DFT results

| crystal | case | theory | surface energy [J/m²] |
|---|---|---|---|
| B-type Lu$_{2}$O$_{3}$(100) surface | t$_{film}$ = 11.2 Å | r2SCAN+D3(BJ)-ATM | 1.55 |